{"compound": "pyrite-type magnesium peroxide", "system": "bromine on the oxygen site (Br_O), 1 in every 32 substituted", "method": "DFT (LDA)", "remark": "doubtful: it includes the strain energy of another functional's geometry", "energy of substitution [eV]": 3.87}